First-principles data

Q: What does DFT-HSE06 give for the (001) surface of RbSbO2 in C2/c (4.7 Å film)?
A: The surface energy is 0.23 J/m2.

Task: estimate the DFT-HSE06 result for the Pd6Ag2B(111) surface in Fm-3m (t_film = 18.5 Å) (remark: doubtful: it includes the strain energy of another functional's geometry).
Answer: surface energy 1.09 J/m2

Task: estimate the DFT-r2SCAN result for the (010) surface of La2GaAl5 in Amm2 (6.6 Å film).
Answer: surface energy 1.23 J/m2

Task: estimate the DFT-HSE06 result for the Ti6CO2(001) surface in Pnnm (t_film = 4.4 Å) (remark: doubtful: it includes the strain energy of another functional's geometry).
Answer: surface energy 2.01 J/m2